* (11-20)-oriented Fe3Ni5 surface (space group R3m), 4.9 Å thin film: GGA-PBEsol avg. NN distance rNN 2.364 Å, extent of the slab's atomic coordinates along the surface normal 3.794 Å, minimum interatomic distance 2.344 Å
* RuIrNi2Al4 (space group R-3m), (11-20) surface, 4.1 Å film: r²SCAN avg. NN distance rNN 2.503 Å, extent of the slab's atomic coordinates along the surface normal 2.163 Å, minimum interatomic distance 2.496 Å
* Mn5Os (space group P1): r²SCAN (remark: doubtful) avg. NN distance rNN 2.420 Å
* (001)-oriented BaTiO3 surface (space group P2_1/m), 12.6 Å thin film: HSE avg. NN distance rNN 1.977 Å, extent of the slab's atomic coordinates along the surface normal 10.49 Å, minimum interatomic distance 1.711 Å
* (11-20)-oriented Ta4AuSiC2 surface (space group P-6m2), 7.9 Å thin film: r²SCAN avg. NN distance rNN 2.263 Å, extent of the slab's atomic coordinates along the surface normal 6.713 Å, minimum interatomic distance 2.067 Å
* (010)-oriented Ba6NO3F2 surface (space group C2/m), 5.9 Å thin film: r²SCAN avg. NN distance rNN 2.585 Å, extent of the slab's atomic coordinates along the surface normal 3.810 Å, minimum interatomic distance 2.507 Å
* (10-10)-oriented CuGe surface (space group P6_3/mmc), 13.1 Å thin film: r²SCAN avg. NN distance rNN 2.439 Å, extent of the slab's atomic coordinates along the surface normal 11.50 Å, minimum interatomic distance 2.418 Å
* (10-10)-oriented Sc4Zn3Si surface (space group R-3m), 4.0 Å thin film: r²SCAN avg. NN distance rNN 2.733 Å, extent of the slab's atomic coordinates along the surface normal 3.143 Å, minimum interatomic distance 2.683 Å